Task: estimate the r2SCAN+D3(BJ) result for a neutral cadmium interstitial in Zn3CdS2Te2 in Pm (32-atom supercell, referenced to the pure elements).
Answer: defect formation energy 2.53 eV

Task: estimate the HSE result for nickel incorporated on the copper sublattice (site 1 of 3) in InCu5 in Cmmm (1 out of 30).
Answer: ΔE_sub -0.05 eV

Q: What does r²SCAN give for a neutral Si interstitial in Co3Al3Si in R-3m (28-atom cell, from the pure elements)?
A: The defect formation energy is -0.29 eV.

Task: estimate the HSE result for zinc incorporated on the cadmium sublattice in CdCaK2Sb2 in P-4m2 (1 out of 4).
Answer: ΔE_sub 0.38 eV

Task: estimate the mBEEF result for Pt2RhTi3 in P4/mmm (remark: doubtful: it includes the strain energy of another functional's geometry).
Answer: heat of formation -0.97 eV atom⁻¹

Q: What does GGA-PBEsol give for the (10-11) surface plane of Fe2O3 (iron(III) oxide) in R-3c (t_film = 7.8 Å)?
A: The magnetic moment per atom is 0.79 μB/atom.

Task: estimate the mBEEF result for mercury incorporated on the aluminum sublattice (4-fold site) in Al2Pt2Ba in Cmme (1 out of 12).
Answer: D(E) averaged from about 0.4 eV below to about 0.4 eV above EF 0.503 states/eV per atom

Task: estimate the HSE result for a neutral fluorine interstitial in Be3Sr3NaB3O9F4 in R3m (46-atom supercell, referenced to the pure elements).
Answer: defect formation energy -0.26 eV

Q: What does HSE give for cadmium incorporated on the iron sublattice in hexagonal SnFe3 (1 out of 18)?
A: The D(E) averaged from about 0.4 eV below to about 0.4 eV above EF is 0.325 states/eV per atom, the near-EF spin polarization is -33.79 %, the net spin magnetic moment per cell is 49.55 Bohr magnetons and the largest local magnetic moment (spin contribution) is 3.108 Bohr magnetons.

Q: What does vdW-DF give for Pd2ZrHfGe4 in P4mm?
A: The D(E) averaged from about 0.4 eV below to about 0.4 eV above EF is 0.538 states/eV per atom.

Task: estimate the SOGGA11 result for Ba6Se4S in C2/m.
Answer: mixing energy relative to Ba6S5 and Ba6Se5 in the C2/m structure 0.928 meV atom⁻¹

Q: What does vdW-DF give for a neutral phosphorus vacancy in alpha-SrGeP2O8 (48-atom supercell, referenced to the pure elements) (remark: doubtful: it includes the strain energy of another functional's geometry)?
A: The defect formation energy is 10.80 eV.

Task: estimate the HSE result for barium incorporated on the scandium sublattice (8-fold site) in Sc5Si3 in P63/mcm (1 out of 20).
Answer: ΔE_sub 3.51 eV

Q: What does WC give for BiInCuCo in Pmc21?
A: The D(E) averaged from about 0.2 eV below to about 0.2 eV above EF is 0.740 states/eV per atom.

Task: estimate the HISS+SOC result for a thin film exposing the (100) face of Sn2InNi2 (~9 Å slab cut parallel to {100} of the tetragonal parent structure, with Bi occupying the outermost Sn sites) (remark: doubtful).
Answer: D(E) averaged from about 0.2 eV below to about 0.2 eV above EF 0.371 states/eV per atom

Q: What does TPSS give for a neutral Ir vacancy in fcc Ir in Fm-3m (27-atom cell)?
A: The D(E) averaged from about 0.4 eV below to about 0.4 eV above EF is 1.018 states/eV per atom.